Computed values

## OsHCl6 (C2/m), Mn substituting for Os, 1 in 4
SCAN+rVV10 results
cell spin magnetic moment: 0.972 μB
largest on-site spin moment: 2.741 μB

## RbNaPb₂Sb₂ (Cm)
HSE results
calculated Eg: 0.40 eV

## ScInO₃ (R3)
HSE results
calculated maximum bandgap in the neighbourhood of the Fermi energy: 4.658 eV
calculated HOMO-LUMO gap: 4.658 eV

## Au6InBi5 (R32)
HSEsol results
remark: doubtful
mixing enthalpy with respect to P63/mmc AuBi and P63/mmc AuIn: 8.852 meV atom⁻¹

## V₂Pd (Fd3̄m), Cd_Pd, on 1 of 8 sublattice sites
HISS results
DOS within ~0.4 eV of EF: 0.559 states/eV per atom

## MoIr₃Al₂ (P4/mmm), (110) slab, 12.2 Å thick film
r²SCAN results
average nearest-neighbor distance: 2.542 Å
distance between the top and bottom atomic planes of the slab: 10.61 Å
shortest interatomic distance: 2.429 Å

## BaHBr₂ (P2/m), neutral V_Br (14-fold site), pure-element reservoirs, 32-atom supercell
DFT-LDA results
remark: doubtful: it includes the strain energy of another functional's geometry
formation enthalpy: 4.47 eV

## Ba2MgGa3Al4 (P-4m2), neutral Al vacancy (site 3 of 3), 30-atom cell
GGA-PBEsol results
DOS within ~0.4 eV of EF: 0.366 states/eV per atom